Calculated properties

PBEsol run on intermetallic Ag2CuAl (space group P4/mmm), at 16 GPa finished: V/N = 13.5 Å3/atom
r²SCAN run on TiNiGeSi (space group Pmn21) finished: V/N = 13.6 Å3/atom